Computed values

formula	symmetry	method	calculated Eg^dir (G0W0+SOC) [eV]	smallest vertical gap minus band gap by single-shot GW including spin-orbit effects [eV]
Zn2SnSiP4	#82	G0W0@r²SCAN (with r²SCAN's spin-orbit coupling added)	2.25	0.21
ZrMo2O8	#15	G0W0@r²SCAN (with r²SCAN's spin-orbit coupling added)	4.89	0.10
Au2GeO3	#19	G0W0@r²SCAN (with r²SCAN's spin-orbit coupling added)	2.71	0.32
BiAuO2	#15	G0W0@r²SCAN (with r²SCAN's spin-orbit coupling added)	2.84	0.00
ZnGeAsP	#9	G0W0@r²SCAN (with r²SCAN's spin-orbit coupling added)	1.66	0.02
ZnAl2GeN4	#31	G0W0@r²SCAN (with r²SCAN's spin-orbit coupling added)	4.90	0.00
YAlTeO6	#163	G0W0@r²SCAN (with r²SCAN's spin-orbit coupling added)	6.71	0.11
MgGa2SnN4	#121	G0W0@r²SCAN (with r²SCAN's spin-orbit coupling added)	2.66	0.00